a (010)-oriented alpha-hafnium diantimonide surface (t_film = 18.7 Å) was studied in r²SCAN, where its near-Fermi-level density of states (DOS, window half-width ≈ 0.2 eV) equals 0.471 states/eV per atom.

a (10-10)-oriented Hf3 N1 surface in R-3c, #167 (t_film = 8.0 Å) was studied in HSE12s, where its near-Fermi-level density of states (DOS, window half-width ≈ 0.2 eV) equals 0.532 states/eV per atom.

Within r²SCAN, a (110)-oriented N2 O3 Zr8 surface in C2/m, #12 (t_film = 16.4 Å) is found to have a near-Fermi-level density of states (DOS, window half-width ≈ 0.2 eV) of 0.553 states/eV per atom.

A thin film exposing the (010) face of Au5 Cu1 (~8 Å thick ({11-20} of the parent hexagonal lattice)) was studied in HISS, where its near-Fermi-level density of states (DOS, window half-width ≈ 0.2 eV) equals 0.267 states/eV per atom.

The (11-20) surface of Ti2Ni3Si4 in P-3m1 (5.7 Å film) was studied in HSE06, where its near-Fermi-level density of states (DOS, window half-width ≈ 0.2 eV) equals 0.339 states/eV per atom.

Within HSE06, Ni2 W1 in P6/mmm, #191 is found to have a near-Fermi-level density of states (DOS, window half-width ≈ 0.2 eV) of 0.519 states/eV per atom and a mean Fermi speed of 6.243 10⁵ m/s.

The (0001) surface of Ti4Co3 in P63/m (4.2 Å film) was studied in GGA-PBEsol, where its near-Fermi-level density of states (DOS, window half-width ≈ 0.2 eV) equals 1.014 states/eV per atom.

a (0001)-oriented Ir3 V1 surface in P6₃/mmc, #194 (t_film = 6.5 Å) was studied in r²SCAN, where its near-Fermi-level density of states (DOS, window half-width ≈ 0.2 eV) equals 1.040 states/eV per atom.

a (10-10)-oriented Pd2 Y3 Zn1 surface in P-3m1, #164 (t_film = 12.8 Å) was studied in r²SCAN, where its near-Fermi-level density of states (DOS, window half-width ≈ 0.2 eV) equals 0.633 states/eV per atom.

The (100) surface of AgCuZn2 in I-4m2 (7.4 Å film) was studied in LDA, where its near-Fermi-level density of states (DOS, window half-width ≈ 0.2 eV) equals 0.291 states/eV per atom.

Within r²SCAN, a thin film exposing the (110) face of Au4 Mn1 Y1 (roughly 8 Å in thickness, outermost Au sites occupied by Pd) is found to have a near-Fermi-level density of states (DOS, window half-width ≈ 0.2 eV) of 0.438 states/eV per atom, a degree of spin polarisation around E_F of -15.35 % and a maximum site-projected spin moment of 4.453 μ_B.

a (11-20)-oriented Al1 C1 Ti2 surface in R3m, #160 (t_film = 9.1 Å) was studied in HSE06, where its near-Fermi-level density of states (DOS, window half-width ≈ 0.2 eV) equals 0.495 states/eV per atom.

Within LDA, a (110)-oriented La5 Sn1 Te4 surface in I4/m, #87 (t_film = 14.4 Å) is found to have a near-Fermi-level density of states (DOS, window half-width ≈ 0.2 eV) of 0.531 states/eV per atom.

Within GGA-PBEsol, a (110)-oriented Co1 Mo1 Si1 surface in F-43m, #216 (t_film = 9.7 Å) is found to have a near-Fermi-level density of states (DOS, window half-width ≈ 0.2 eV) of 0.762 states/eV per atom and a maximum site-projected spin moment of 0.000 μ_B.

Within GGA-PBEsol, Al6 Cu1 Ni1 Pt2 in P3m1, #156 is found to have a near-Fermi-level density of states (DOS, window half-width ≈ 0.2 eV) of 0.202 states/eV per atom.

The (100) surface of YPt2GaGe in P4/nmm (8.3 Å film) was studied in HISS (remark: doubtful), where its near-Fermi-level density of states (DOS, window half-width ≈ 0.2 eV) equals 0.365 states/eV per atom.

a (010)-oriented Cu5 Ge1 Pd6 surface in Cmmm, #65 (t_film = 12.6 Å) was studied in r²SCAN+D3(BJ)-ATM, where its near-Fermi-level density of states (DOS, window half-width ≈ 0.2 eV) equals 0.299 states/eV per atom.

a (100)-oriented Ge2 Nd1 Ru2 surface in I4/mmm, #139 (t_film = 8.4 Å) was studied in r²SCAN+rVV10, where its near-Fermi-level density of states (DOS, window half-width ≈ 0.2 eV) equals 0.840 states/eV per atom.

Within HSE06, a (100) film of TaVMo (about 8 Å thick (on the ordered crystal's own axes), with Nb for the outermost V) is found to have a near-Fermi-level density of states (DOS, window half-width ≈ 0.2 eV) of 0.624 states/eV per atom.

Within r²SCAN, a (10-10)-oriented Co2 Ga3 Ti3 surface in P-62m, #189 (t_film = 11.4 Å) is found to have a near-Fermi-level density of states (DOS, window half-width ≈ 0.2 eV) of 0.681 states/eV per atom.

Within HSE06, a (10-10)-oriented Rh4 Sc3 Zn1 surface in R-3m, #166 (t_film = 6.4 Å) is found to have a near-Fermi-level density of states (DOS, window half-width ≈ 0.2 eV) of 0.327 states/eV per atom.

Within r²SCAN+SOC, the (001) surface of IrGe4 in Ccce (5.7 Å film) is found to have a near-Fermi-level density of states (DOS, window half-width ≈ 0.2 eV) of 0.450 states/eV per atom.

A thin film exposing the (010) face of C5 Ti3 V2 (thickness t ≈ 8 Å) was studied in BLYP, where its near-Fermi-level density of states (DOS, window half-width ≈ 0.2 eV) equals 0.272 states/eV per atom.

Within HSE06, a (10-10)-oriented Ca1 In1 Pt2 surface in P6₃/mmc, #194 (t_film = 3.9 Å) (remark: doubtful) is found to have a near-Fermi-level density of states (DOS, window half-width ≈ 0.2 eV) of 0.503 states/eV per atom.

a (11-20)-oriented Ga4 Mg1 Yb1 surface in P-6m2, #187 (t_film = 10.9 Å) was studied in GGA-PBEsol, where its near-Fermi-level density of states (DOS, window half-width ≈ 0.2 eV) equals 0.702 states/eV per atom.

a (100)-oriented As2 Fe1 Rh1 Sr1 surface in I-4m2, #119 (t_film = 7.9 Å) was studied in v2-sregTM, where its near-Fermi-level density of states (DOS, window half-width ≈ 0.2 eV) equals 0.444 states/eV per atom, its degree of spin polarisation around E_F equals 7.10 % and its maximum site-projected spin moment equals 2.184 μ_B.

The (0001) surface of Pd3Zn2Al2 in R-3m (20.4 Å film) was studied in optB86b-vdW, where its near-Fermi-level density of states (DOS, window half-width ≈ 0.2 eV) equals 0.318 states/eV per atom.

Ni4 Si2 Zr3 in P-62m, #189 was studied in r²SCAN, where its near-Fermi-level density of states (DOS, window half-width ≈ 0.2 eV) equals 0.849 states/eV per atom.

Within HISS, a (110)-oriented Au1 Nb1 Rh1 surface in I4mm, #107 (t_film = 7.1 Å) is found to have a near-Fermi-level density of states (DOS, window half-width ≈ 0.2 eV) of 0.500 states/eV per atom.

A (100) film of Hf2IrSi2 (about 8 Å thick (on the ordered crystal's own axes)) was studied in r²SCAN, where its near-Fermi-level density of states (DOS, window half-width ≈ 0.2 eV) equals 0.665 states/eV per atom.

Cu1 Hf1 Zr2 in P4/mmm, #123 was studied in r²SCAN+D3(BJ)-ATM+SOC, where its near-Fermi-level density of states (DOS, window half-width ≈ 0.2 eV) equals 0.738 states/eV per atom and its mean Fermi speed equals 2.772 10⁵ m/s.

a (101)-oriented Al5 Co4 Pd1 surface in P4/mmm, #123 (t_film = 11.0 Å) was studied in GGA-PBEsol, where its near-Fermi-level density of states (DOS, window half-width ≈ 0.2 eV) equals 0.615 states/eV per atom, its degree of spin polarisation around E_F equals -15.06 % and its maximum site-projected spin moment equals 1.323 μ_B.